Computed values

At the DFT (PBEsol) level, a neutral Zn antisite on the Ga site (ZnGa) in Zn3Ga3Al (R-3) (28-atom supercell, referenced to the pure elements) shows an energy of formation of 0.09 eV.

At the HISS level, the (010) surface of HgZn2SSe2 (Imm2) (8.1 Å film) shows an E_vac − E_VBM of 6.19 eV.

At the DFT (PBEsol) level, As substituting for Sb in Zr6IrSb2 (P-62m) (8.33% As) shows a DOS within ~0.4 eV of E_F of 0.810 states/eV per atom.

At the DFT (r2SCAN) level, Hf2Nb2CN3 (110) (P2/m) (t_film = 13.3 Å) shows a surface formation energy of 2.15 J m⁻².

According to r2SCAN+rVV10, a neutral W-on-Mo antisite (site 2 of 2) in NbWMo2Se8 (Cm) (24-atom cell) has an average displacement of first-nearest-neighbor atoms away from the defect site of -0.001 Å and a largest displacement magnitude among host-lattice atoms of 0.007 Å.

According to rVV10, a neutral vacant Te site (VTe) (site 1 of 4) in SnGe6Se3Te4 (Cm) (42-atom supercell, referenced to the pure elements) has an energy of formation of 2.32 eV.

At the OFR2 level, the neutral Zr self-interstitial (Zr_i) in HfZrTaS6 (P312) (27-atom supercell, referenced to the pure elements) (remark: doubtful: it includes the strain energy of another functional's geometry) shows an energy of formation of -2.06 eV.

According to DFT (r2SCAN), Al substituting for Co in Ca2CoSi2O7 (P-421m) (1 in 4) has a net μ_spin per cell of 8 μB and a largest on-site spin moment of 2.473 μB.

According to MACE-MPA-0+D3(BJ) (machine-learned potential), In3GaAlSb5 (Imm2) has a formation energy per atom of -0.06 eV per atom.

According to DFT (r2SCAN), LaIrO4 (001) (P21/c) (t_film = 7.4 Å) has a mean distance to the closest neighbouring atom of 1.996 Å, a film thickness measured between the outermost atomic centers of 6.448 Å and a separation of the closest pair of atoms of 1.852 Å.

At the PET-OMAD-S (machine-learned potential) level, MgAl3Sc2Cd2 (Immm) shows a θ_D from the mean sound velocity of 331.8 K.

At the hybrid DFT (HSE06) level, Y4ScAu5 (110) (P4/mmm) (t_film = 9.9 Å) shows a computed VBM–CBM gap of 0.00 eV.